{"formula": "Zr₂Ti₂N₃ (001) surface", "sg": "#12", "case": "10.2 Å thick film", "xc": "PET-OMAD-S (machine-learned potential)", "surface energy [J/m2]": 2.0}
{"formula": "Mg₂LaZn₂Sn₂ (112̄0) surface", "sg": "#166", "case": "11.7 Å thick film", "xc": "MACE-MPA-0 (machine-learned potential)", "surface energy [J/m2]": 0.5}
{"formula": "CoAs2O6", "sg": "P-31m", "case": "(11-20) surface, 7.2 Å film", "xc": "DFT (r2SCAN)", "remark": "not the ground state", "surface energy [J/m2]": 1.4}
{"formula": "Ca₃FeN₃ (001) surface", "sg": "#63", "case": "12.4 Å thick film", "xc": "MS1", "remark": "doubtful: it includes the strain energy of another functional's geometry", "surface energy [J/m2]": 0.8}
{"formula": "YGaGe (112̄0) surface", "sg": "#156", "case": "6.2 Å thick film", "xc": "SevenNet-l3i5 (machine-learned potential)", "surface energy [J/m2]": 0.7}
{"formula": "Zr6RuIn", "sg": "R-3", "case": "(10-10) surface, 11.7 Å film", "xc": "optB88-vdW", "remark": "doubtful: it includes the strain energy of another functional's geometry", "surface energy [J/m2]": 1.8}
{"formula": "K₂Hg₂AsSb (112̄0) surface", "sg": "#156", "case": "4.7 Å thick film", "xc": "hybrid DFT (HSE06)", "remark": "doubtful: it includes the strain energy of another functional's geometry", "surface energy [J/m2]": 0.3}
{"formula": "Hf₃ZrC₂N₂ (010) surface", "sg": "#12", "case": "6.5 Å thick film", "xc": "DFT (r2SCAN)", "surface energy [J/m2]": 3.3}
{"formula": "ZrIrP (100) surface", "sg": "#62", "case": "6.5 Å thick film", "xc": "HISS", "remark": "doubtful: it includes the strain energy of another functional's geometry", "surface energy [J/m2]": 2.6}
{"formula": "LaPdMnGe₂ (100) surface", "sg": "#119", "case": "8.5 Å thick film", "xc": "HISS", "remark": "doubtful: it includes the strain energy of another functional's geometry", "surface energy [J/m2]": 1.6}
{"formula": "La₄RhPd (101) surface", "sg": "#124", "case": "4.7 Å thick film", "xc": "DFT (r2SCAN)", "surface energy [J/m2]": 0.7}
{"formula": "La₃InGe (110) surface", "sg": "#69", "case": "5.8 Å thick film", "xc": "hybrid DFT (HSE06)", "remark": "doubtful: it includes the strain energy of another functional's geometry", "surface energy [J/m2]": 1.0}
{"formula": "MgNi₃ (0001) surface", "sg": "#194", "case": "8.2 Å thick film", "xc": "DFT (r2SCAN)", "surface energy [J/m2]": 1.7}
{"formula": "MgCu₅ (110) surface", "sg": "#12", "case": "10.0 Å thick film", "xc": "DFT-LDA", "remark": "doubtful: it includes the strain energy of another functional's geometry", "surface energy [J/m2]": 1.8}
{"formula": "CaMgGa3", "sg": "I-4m2", "case": "(100) surface, 8.5 Å film", "xc": "hybrid DFT (HSE06)", "remark": "doubtful: it includes the strain energy of another functional's geometry", "surface energy [J/m2]": 0.9}
{"formula": "Zr₃TiMo₂N₆ (100) surface", "sg": "#12", "case": "15.5 Å thick film", "xc": "DFT (PBEsol)", "surface energy [J/m2]": 2.0}
{"formula": "Fe₂CoPt (100) surface", "sg": "#119", "case": "5.4 Å thick film", "xc": "hybrid DFT (HSE06)", "remark": "doubtful: it includes the strain energy of another functional's geometry", "surface energy [J/m2]": 1.8}
{"formula": "Sc₂TaNbGe₂ (001) surface", "sg": "#115", "case": "14.7 Å thick film", "xc": "HSEsol", "remark": "doubtful: it includes the strain energy of another functional's geometry", "surface energy [J/m2]": 1.2}
{"formula": "ordered CdS₀.₈Se₀.₂ (100) surface", "sg": "#82", "case": "4.6 Å thick film", "xc": "r²SCAN+rVV10", "surface energy [J/m2]": 0.8}
{"formula": "ScAg₄ (110) surface", "sg": "#87", "case": "13.8 Å thick film", "xc": "hybrid DFT (HSE06)", "remark": "doubtful: it includes the strain energy of another functional's geometry", "surface energy [J/m2]": 1.2}
{"formula": "La₂Y₃ (0001) surface", "sg": "#166", "case": "14.5 Å thick film", "xc": "vdW-DF2", "surface energy [J/m2]": 1.0}
{"formula": "VHfTaC₃ (110) surface", "sg": "#107", "case": "4.4 Å thick film", "xc": "hybrid DFT (HSE06)", "remark": "doubtful: it includes the strain energy of another functional's geometry", "surface energy [J/m2]": 1.7}
{"formula": "In₃Al₂As₄Sb (010) surface", "sg": "#44", "case": "8.5 Å thick film", "xc": "DFT (r2SCAN)", "surface energy [J/m2]": 0.6}
{"formula": "IrSiTe", "sg": "P21/c", "case": "(010) surface, 6.3 Å film", "xc": "HSEsol", "remark": "doubtful: it includes the strain energy of another functional's geometry", "surface energy [J/m2]": 1.6}
{"formula": "CdVO₃ (100) surface", "sg": "#62", "case": "14.3 Å thick film", "xc": "DFT (r2SCAN)", "surface energy [J/m2]": 0.8}
{"formula": "AgInSe2", "sg": "Pna21", "case": "(100) surface, 3.7 Å film", "xc": "rMS-RPBEl", "remark": "doubtful: it includes the strain energy of another functional's geometry", "surface energy [J/m2]": 0.1}
{"formula": "TiNbCN (110) surface", "sg": "#109", "case": "4.6 Å thick film", "xc": "BEEF-vdW", "remark": "doubtful: it includes the strain energy of another functional's geometry", "surface energy [J/m2]": 3.0}
{"formula": "CsGaBiH", "sg": "P3m1", "case": "(11-20) surface, 11.3 Å film", "xc": "DFT-LDA", "remark": "doubtful: it includes the strain energy of another functional's geometry", "surface energy [J/m2]": 0.4}
{"formula": "half-Heusler TiIrAs (110) surface", "case": "4.2 Å thick film", "xc": "vdW-DF3-opt1", "remark": "doubtful: it includes the strain energy of another functional's geometry", "surface energy [J/m2]": 1.9}
{"formula": "Sc₃As₂S (010) surface", "sg": "#71", "case": "8.0 Å thick film", "xc": "DFT (PBEsol)", "surface energy [J/m2]": 0.7}
{"formula": "Ti4MoIr5", "sg": "P4/mmm", "case": "(110) surface, 8.1 Å film", "xc": "r²SCAN+SOC", "remark": "doubtful: it includes the strain energy of another functional's geometry", "surface energy [J/m2]": 2.6}
{"formula": "Na₃LuCl₆ (101̄0) surface", "sg": "#148", "case": "8.1 Å thick film", "xc": "PET-OMAD-S (machine-learned potential)", "surface energy [J/m2]": 0.2}